{"compound": "reaction Ru(MeCp)2(g) + 6 N2H4(g) → Ru(s) + 12 HCN(g) + 13 H2(g)", "method": "optB88-vdW//rev-vdW-DF2", "remark": "this method missed its lab check, putting depositions too far uphill", "reaction energy from total electronic energies [eV]": 12.98, "Gibbs reaction energy at 200 °C, all gases at 1 bar each [eV]": -2.82, "Gibbs reaction energy at 300 °C, all gases at 1 bar each [eV]": -5.36, "Gibbs reaction energy at 400 °C, all gases at 1 bar each [eV]": -7.94}